Simulation summary

Formula & Symmetry & Theory & E_f [eV per atom] \\
\hline
Pd3In2Sn3 & R-3m & r²SCAN+rVV10 & -0.16 \\